Q: What does r2SCAN give for TcNbPbNaO$_{6}$ (#8)?
A: The formation energy is -2.11 eV/atom.